Calculated properties

According to PET-OMat-S (machine-learned potential), the Ag_Pd defect in Hf2PdCu2 (space group P4/mbm) (1 out of 6) has a substitution energy of 1.09 eV.
According to MACE-MPA-0 (machine-learned potential), H substituting for O (next to 1 Ru) in layered perovskite Sr2RuO4 (space group I4/mmm) (1 in 20) has a substitution energy of 2.98 eV.
According to DFT-PBEsol, vanadium at the titanium position in TiWPt2Si4 (space group P4/mmm) (1 out of 4) has a substitution energy of 0.89 eV.
At the r2SCAN+D3(BJ)-ATM level, the Al_Ga defect (site 4 of 5) in ordered In0.375Ga0.625Se0.75S0.25 (space group Pm) (1 out of 10) shows a substitution energy of -0.45 eV.
According to DFT-r2SCAN, the Sb_Te defect in BaH2TeO2F4 (space group Pmn2_1) (1 out of 4) has a substitution energy of -0.25 eV.
At the DFT-HSE06 level, Sc substituting for Sr in SrCaAg2 (space group P4/mmm) (1 in 8) shows a substitution energy of 0.54 eV.
At the DFT (LDA) level, the Sc_Ta defect in rock-salt TaC (space group Fm-3m) (1 out of 27) shows a substitution energy of -1.04 eV.
According to DFT-r2SCAN, the Mn_Zr defect in Zr3Ti3Sn2Si (space group P-62m) (1 out of 9) has a substitution energy of 1.76 eV.
At the DFT (LDA) level, the Pb_In defect (site 1 of 2) in In2GaAl3P6 (space group P3m1) (1 out of 6) (remark: doubtful: it includes the strain energy of another functional's geometry) shows a substitution energy of 1.60 eV.
According to PET-MAD-S 1.6 (machine-learned potential), the Bi_Sn defect (next to 3 Ge and 1 Sn) in Sn5SiGe6 (space group P1) (1 out of 10) has a substitution energy of 0.63 eV.
According to AM05, Cl substituting for O (site 2 of 4) in Sc3AlO6 (space group Cmc21) (1 in 24) (remark: doubtful: it includes the strain energy of another functional's geometry) has a substitution energy of 5.39 eV.
According to r2SCAN+D4, the In_Al defect in Ga2AlN2As (space group Imm2) (1 out of 5) has a substitution energy of 1.67 eV.